{"compound": "Pt(CH3)2(CO)2 + CH3OH → Pt(CH3O)(CH3)(CO)2 + CH4 (gas-phase protonolysis)", "method": "r²SCAN-D4//ωB97X-D3(BJ)", "remark": "the same calculation in ωB97M-V missed its lab check on transition metals' reaction enthalpies", "heat of reaction ΔH at 298 K [kJ mol⁻¹]": -28.3}
{"compound": "gas-phase oxidative addition Rh(MeCp) + CH3OH → RhH(CH3O)(MeCp)", "method": "PW6B95-D3(BJ)//ωB97X-D3(BJ)", "remark": "the same calculation in ωB97M-V missed its lab check on transition metals' reaction enthalpies", "heat of reaction ΔH at 298 K [kJ mol⁻¹]": -105.5}
{"compound": "ligand redistribution WH3Cl2(g) + AlH3(g) → WH4Cl(g) + AlH2Cl(g)", "method": "PW6B95-D3(BJ)//ωB97X-D3(BJ)", "remark": "not checked against measurements; strong spin-orbit coupling is left out", "heat of reaction ΔH at 298 K [kJ mol⁻¹]": -7.7}
{"compound": "gas-phase abstraction Ta((CH3)3CN)(N(CH3)2)3 + CH3 → Ta(CH3C(CH2)(CH3)N)(N(CH3)2)3 + CH4", "method": "PBE0-D3(BJ)//ωB97X-D3(BJ)", "remark": "the same calculation in ωB97M-V missed its lab check on transition metals' reaction enthalpies", "heat of reaction ΔH at 298 K [kJ mol⁻¹]": -11.8}
{"compound": "the gas-phase protolysis WOF3I + HI → WOF2I2 + HF", "method": "ωB97M-V//ωB97X-D3(BJ)", "remark": "this method missed its lab check on transition metals' reaction enthalpies", "heat of reaction ΔH at 298 K [kJ mol⁻¹]": 34.5, "ΔG_r at 1 bar and 100 °C [kJ mol⁻¹]": 38.8, "ΔG_r at 1 bar and 200 °C [kJ mol⁻¹]": 40.2, "ΔG_r at 1 bar and 300 °C [kJ mol⁻¹]": 41.5, "ΔG_r at 1 bar and 400 °C [kJ mol⁻¹]": 42.9}
{"compound": "Mo(NH2)3Cl + NH3 → Mo(NH2)4 + HCl (gas-phase protonolysis)", "method": "PBE0-D3(BJ)//ωB97X-D3(BJ)", "remark": "the same calculation in ωB97M-V missed its lab check on transition metals' reaction enthalpies", "heat of reaction ΔH at 298 K [kJ mol⁻¹]": 94.4}
{"compound": "gas-phase ligand exchange Sc(MeCp)3 + Al(CH3)3 → Sc(MeCp)2(CH3) + Al(MeCp)(CH3)2", "method": "r²SCAN-D4//ωB97X-D3(BJ)", "remark": "not checked against measurements", "heat of reaction ΔH at 298 K [kJ mol⁻¹]": 48.2}
{"compound": "gas-phase ligand exchange Sn(N(CH3)2)4 + Zn(C2H5)2 → Sn(N(CH3)2)3(C2H5) + Zn(N(CH3)2)(C2H5)", "method": "PW6B95-D3(BJ)//ωB97X-D3(BJ)", "remark": "not checked against measurements", "heat of reaction ΔH at 298 K [kJ mol⁻¹]": -20.9}
{"compound": "MoI4 + CH3 → MoI3 + CH3I (abstraction, gas phase)", "method": "CCSD(T)//ωB97X-D3(BJ)", "remark": "the same calculation in ωB97M-V missed its lab check on transition metals' reaction enthalpies", "heat of reaction ΔH at 298 K [kJ mol⁻¹]": -13.2}
{"compound": "gas-phase protolysis Ni(CH2CHCH2)Cp + CH3CH(CH3)OH → Ni(CH3CH(CH3)O)Cp + CH3CHCH2", "method": "PW6B95-D3(BJ)//ωB97X-D3(BJ)", "remark": "the same calculation in ωB97M-V missed its lab check on transition metals' reaction enthalpies", "heat of reaction ΔH at 298 K [kJ mol⁻¹]": 6.2}
{"compound": "the gas-phase protolysis AlCl2F + HF → AlClF2 + HCl", "method": "PBE0-D3(BJ)//ωB97X-D3(BJ)", "heat of reaction ΔH at 298 K [kJ mol⁻¹]": -19.2}
{"compound": "ligand redistribution MoBr4(g) + BCl3(g) → MoBr3Cl(g) + BBrCl2(g)", "method": "r²SCAN-D4//ωB97X-D3(BJ)", "remark": "not checked against measurements", "heat of reaction ΔH at 298 K [kJ mol⁻¹]": 18.1}
{"compound": "IrCl3 + N2H4 → Ir(NH2NH)Cl2 + HCl (gas-phase protonolysis)", "method": "PW6B95-D3(BJ)//ωB97X-D3(BJ)", "remark": "the same calculation in ωB97M-V missed its lab check on transition metals' reaction enthalpies; strong spin-orbit coupling is left out", "heat of reaction ΔH at 298 K [kJ mol⁻¹]": -74.2}
{"compound": "the gas-phase ligand exchange Pt(CH2CHCH2)2 + BH3 → PtH(CH2CHCH2) + BH2CH2CHCH2", "method": "CCSD(T)//ωB97X-D3(BJ)", "remark": "not checked against measurements", "heat of reaction ΔH at 298 K [kJ mol⁻¹]": 98.5}
{"compound": "Ir(cod)Cp(g) + CH3OH(g) → Ir(CH3O)(cod)(g) + CpH(g)", "system": "cod: 1,5-cyclooctadiene", "method": "ωB97M-V//ωB97X-D3(BJ)", "remark": "this method missed its lab check on transition metals' reaction enthalpies", "heat of reaction ΔH at 298 K [kJ mol⁻¹]": 193.4, "ΔG_r at 1 bar and 100 °C [kJ mol⁻¹]": 185.7, "ΔG_r at 1 bar and 200 °C [kJ mol⁻¹]": 183.7, "ΔG_r at 1 bar and 300 °C [kJ mol⁻¹]": 181.8, "ΔG_r at 1 bar and 400 °C [kJ mol⁻¹]": 180.0}
{"compound": "the gas-phase ligand exchange MoI4 + BCl3 → MoClI3 + BCl2I", "method": "r²SCAN-D4//ωB97X-D3(BJ)", "remark": "not checked against measurements", "heat of reaction ΔH at 298 K [kJ mol⁻¹]": 34.6}
{"compound": "Ir(cod)Cp(g) + HCOOH(g) → Ir(HCOO)(cod)(g) + CpH(g)", "system": "cod: 1,5-cyclooctadiene", "method": "r²SCAN-D4//ωB97X-D3(BJ)", "remark": "the same calculation in ωB97M-V missed its lab check on transition metals' reaction enthalpies", "heat of reaction ΔH at 298 K [kJ mol⁻¹]": 71.8}
{"compound": "gas-phase protolysis SiH(N(CH3)2)(OH)2 + H2O → Si(N(CH3)2)(OH)3 + H2", "method": "ωB97M-V//ωB97X-D3(BJ)", "heat of reaction ΔH at 298 K [kJ mol⁻¹]": -109.3, "ΔG_r at 1 bar and 100 °C [kJ mol⁻¹]": -96.3, "ΔG_r at 1 bar and 200 °C [kJ mol⁻¹]": -93.2, "ΔG_r at 1 bar and 300 °C [kJ mol⁻¹]": -90.5, "ΔG_r at 1 bar and 400 °C [kJ mol⁻¹]": -88.0}
{"compound": "the gas-phase ligand exchange NiHCl + AlH3 → NiH2 + AlH2Cl", "method": "ωB97M-V//ωB97X-D3(BJ)", "remark": "not checked against measurements; a ground state's spin is unsure", "heat of reaction ΔH at 298 K [kJ mol⁻¹]": -15.9, "ΔG_r at 1 bar and 100 °C [kJ mol⁻¹]": -16.4, "ΔG_r at 1 bar and 200 °C [kJ mol⁻¹]": -16.6, "ΔG_r at 1 bar and 300 °C [kJ mol⁻¹]": -16.7, "ΔG_r at 1 bar and 400 °C [kJ mol⁻¹]": -16.9}
{"compound": "WBr5 + H2O2 → W(OOH)Br4 + HBr (gas-phase protonolysis)", "method": "r²SCAN-D4//ωB97X-D3(BJ)", "remark": "the same calculation in ωB97M-V missed its lab check on transition metals' reaction enthalpies; strong spin-orbit coupling is left out", "heat of reaction ΔH at 298 K [kJ mol⁻¹]": -32.5}
{"compound": "ligand exchange Hf(N(CH3)2)4 + SiH2Cl2 → Hf(N(CH3)2)3Cl + SiH2ClN(CH3)2 in the gas phase", "method": "PW6B95-D3(BJ)//ωB97X-D3(BJ)", "remark": "not checked against measurements", "heat of reaction ΔH at 298 K [kJ mol⁻¹]": -97.0}
{"compound": "gas-phase protolysis Pt(acac)2 + (CH3)3CNH2 → Pt((CH3)3CNH)(acac) + Hacac", "system": "Hacac: acetylacetone (enol), acac: acetylacetonate", "method": "PW6B95-D3(BJ)//ωB97X-D3(BJ)", "remark": "the same calculation in ωB97M-V missed its lab check on transition metals' reaction enthalpies", "heat of reaction ΔH at 298 K [kJ mol⁻¹]": 141.2}
{"compound": "gas-phase oxidative addition CuCp + CH3OH → CuH(CH3O)Cp", "method": "PW6B95-D3(BJ)//ωB97X-D3(BJ)", "remark": "the same calculation in ωB97M-V missed its lab check on transition metals' reaction enthalpies; a species has a lower, rearranged form", "heat of reaction ΔH at 298 K [kJ mol⁻¹]": 69.9}
{"compound": "gas-phase ligand exchange SiH2I2 + Al(N(CH3)2)3 → SiHI2N(CH3)2 + AlH(N(CH3)2)2", "method": "ωB97M-V//ωB97X-D3(BJ)", "remark": "not checked against measurements", "heat of reaction ΔH at 298 K [kJ mol⁻¹]": 2.4, "ΔG_r at 1 bar and 100 °C [kJ mol⁻¹]": -6.3, "ΔG_r at 1 bar and 200 °C [kJ mol⁻¹]": -8.5, "ΔG_r at 1 bar and 300 °C [kJ mol⁻¹]": -10.6, "ΔG_r at 1 bar and 400 °C [kJ mol⁻¹]": -12.7}
{"compound": "gas-phase reaction of ReF6 with HN(CH3)2 to form Re(N(CH3)2)F5 by proton transfer and HF elimination", "method": "PBE0-D3(BJ)//ωB97X-D3(BJ)", "remark": "the same calculation in ωB97M-V missed its lab check on transition metals' reaction enthalpies; strong spin-orbit coupling is left out", "heat of reaction ΔH at 298 K [kJ mol⁻¹]": -84.2}
{"compound": "Hf(CH3O)Cl3 + CH3OH → Hf(CH3O)2Cl2 + HCl (gas-phase protonolysis)", "method": "PW6B95-D3(BJ)//ωB97X-D3(BJ)", "remark": "the same calculation in ωB97M-V missed its lab check on transition metals' reaction enthalpies", "heat of reaction ΔH at 298 K [kJ mol⁻¹]": 11.0}
{"compound": "Al(NH2)2Cl + NH3 → Al(NH2)3 + HCl (gas-phase protonolysis)", "method": "r²SCAN-D4//ωB97X-D3(BJ)", "heat of reaction ΔH at 298 K [kJ mol⁻¹]": 82.4}
{"compound": "the gas-phase abstraction Al(CH3CH(CH3)O)(CH3)2 + Br → Al(CH3CH(CH2)O)(CH3)2 + HBr", "method": "r²SCAN-D4//ωB97X-D3(BJ)", "heat of reaction ΔH at 298 K [kJ mol⁻¹]": 43.5}
{"compound": "gas-phase abstraction Ru(cod)(CO)3 + Cl → Ru(cyclo[CH2CH2CHCHCH2CHCHCH])(CO)3 + HCl", "system": "cod: 1,5-cyclooctadiene", "method": "PBE0-D3(BJ)//ωB97X-D3(BJ)", "remark": "the same calculation in ωB97M-V missed its lab check on transition metals' reaction enthalpies", "heat of reaction ΔH at 298 K [kJ mol⁻¹]": -79.9}
{"compound": "gas-phase reaction of WOF4 with (CH3)3CNH2 giving WO((CH3)3CNH)F3 and HF", "method": "ωB97M-V//ωB97X-D3(BJ)", "remark": "this method missed its lab check on transition metals' reaction enthalpies", "heat of reaction ΔH at 298 K [kJ mol⁻¹]": 26.4, "ΔG_r at 1 bar and 100 °C [kJ mol⁻¹]": 36.9, "ΔG_r at 1 bar and 200 °C [kJ mol⁻¹]": 40.3, "ΔG_r at 1 bar and 300 °C [kJ mol⁻¹]": 43.5, "ΔG_r at 1 bar and 400 °C [kJ mol⁻¹]": 46.6}
{"compound": "gas-phase oxidative addition Ru(CH3)Cp(CO) + CH3OH → RuH(CH3O)(CH3)Cp(CO)", "method": "PW6B95-D3(BJ)//ωB97X-D3(BJ)", "remark": "the same calculation in ωB97M-V missed its lab check on transition metals' reaction enthalpies; the path may end in a higher isomer of the product", "heat of reaction ΔH at 298 K [kJ mol⁻¹]": 9.6}
{"compound": "ligand redistribution TaHF4(g) + BH3(g) → TaH2F3(g) + BH2F(g)", "method": "ωB97M-V//ωB97X-D3(BJ)", "remark": "not checked against measurements", "heat of reaction ΔH at 298 K [kJ mol⁻¹]": 36.1, "ΔG_r at 1 bar and 100 °C [kJ mol⁻¹]": 30.9, "ΔG_r at 1 bar and 200 °C [kJ mol⁻¹]": 29.6, "ΔG_r at 1 bar and 300 °C [kJ mol⁻¹]": 28.5, "ΔG_r at 1 bar and 400 °C [kJ mol⁻¹]": 27.5}